compound & case & theory & remark & ΔH‡(298 K) relative to separated reactants on the triplet surface [kJ/mol] \\
\hline
gas-phase reaction MoCp2 + Si(OH)(NH2)3 → MoH(OSi(NH2)3)Cp2 & second reactant: a molecular model of a silanol on nitride; surface modeled: silicon nitride & r2SCAN-D4//ωB97X-D3(BJ) & not checked against measurements & 89.0 \\